First-principles data

compound; symmetry; case; functional; length of lattice vector a [Å]; length of lattice vector c [Å]; ρ [g/cc]; average distance from each atom to its closest neighbor [Å]; d_min(Ta–first shell) [Å]; maximum first-shell Ta–neighbour separation r_max [Å]
Li2TaNbO6; R3; +3% (0001) biaxial strain; DFT-PBE; 5.408; 14.38; 5.248; 1.987; 1.926; 2.139